Computed values

Compound & Space group & Case & Method & Remark & Result \\
\hline
Ba2Cu2Cd2S5 & C2/m & -1% uniaxial strain along [001] & GGA-PBEsol & doubtful & static dielectric constant 16.2 \\
InGaAlSb$_3$ & Cm & - & LDA & - & formation energy -0.14 eV/atom \\
KHg2BSe2S2 & Pmn21 & - & r²SCAN & - & bulk modulus 41 GPa \\
CsNaIn2O2 & Cm & - & MACE-MPA-0 (machine-learned potential) & - & lowest optical phonon at the zone centre (negative if imaginary) 46.98 cm⁻¹ \\